gaseous WH5, name: tungsten pentahydride by binary-encounter-Bethe (BEB) theory on Hartree-Fock orbitals with an ωB97M-V threshold (remark: not checked against measurements; Hartree-Fock's electronic state may differ from DFT's) => peak total electron-impact ionization cross section 7.60 Å², electron energy at the peak of the ionization cross section 65 eV
gaseous CF3, name: trifluoromethyl radical by binary-encounter-Bethe (BEB) theory on Hartree-Fock orbitals with an ωB97M-V threshold => peak total electron-impact ionization cross section 4.34 Å²
gaseous triazole, name: 1,2,4-triazole by binary-encounter-Bethe (BEB) theory on Hartree-Fock orbitals with an ωB97M-V threshold => peak total electron-impact ionization cross section 8.80 Å²
gaseous Ir(C4H6), name: (butadiene)iridium by binary-encounter-Bethe (BEB) theory on Hartree-Fock orbitals with an ωB97M-V threshold (remark: not checked against measurements; Hartree-Fock's electronic state may differ from DFT's) => peak total electron-impact ionization cross section 16.1 Å², electron energy at the peak of the ionization cross section 71 eV
gaseous SnF4(NH3), name: amminetetrafluorotin by binary-encounter-Bethe (BEB) theory on Hartree-Fock orbitals with an ωB97M-V threshold (remark: not checked against measurements) => peak total electron-impact ionization cross section 9.01 Å², electron energy at the peak of the ionization cross section 110 eV
gaseous ZrF4(NHMe2), name: (dimethylamine)tetrafluorozirconium by binary-encounter-Bethe (BEB) theory on Hartree-Fock orbitals with an ωB97M-V threshold (remark: not checked against measurements; Hartree-Fock's electronic state may differ from DFT's) => peak total electron-impact ionization cross section 14.0 Å², electron energy at the peak of the ionization cross section 102 eV
gaseous MoCp2H2, name: bis(cyclopentadienyl)dihydridomolybdenum by binary-encounter-Bethe (BEB) theory on Hartree-Fock orbitals with an ωB97M-V threshold (remark: not checked against measurements; Hartree-Fock's electronic state may differ from DFT's) => peak total electron-impact ionization cross section 28.5 Å², electron energy at the peak of the ionization cross section 71 eV
gaseous WO2(NMe2)2, name: bis(dimethylamido)dioxotungsten by binary-encounter-Bethe (BEB) theory on Hartree-Fock orbitals with an ωB97M-V threshold (remark: not checked against measurements; Hartree-Fock's electronic state may differ from DFT's) => peak total electron-impact ionization cross section 20.9 Å², electron energy at the peak of the ionization cross section 84 eV